Compound & Symmetry & Method & Result \\
\hline
Ti$_6$CoZn$_5$ & Immm & r2SCAN & resistivity times mean free path along worst axis 52.2 ×10⁻¹⁶ Ω m² \\
YSc2Al2 & P4/mbm & r2SCAN & plasma frequency 2.75 eV; rms Fermi velocity 2.62 ×10⁵ m/s; resistivity times mean free path 19.0 ×10⁻¹⁶ Ω m²; lowest plasma frequency 2.33 eV; highest plasma frequency 3.44 eV; resistivity times mean free path along best axis 12.7 ×10⁻¹⁶ Ω m² \\
monoclinic F$_8$Sr$_2$U & #12 & HSE06 & theoretical band gap 3.7 eV \\
Sc$_7$Rh$_3$ & P6$_3$mc & r2SCAN & resistivity times mean free path along worst axis 64.4 ×10⁻¹⁶ Ω m²; spin polarisation of current -15 % \\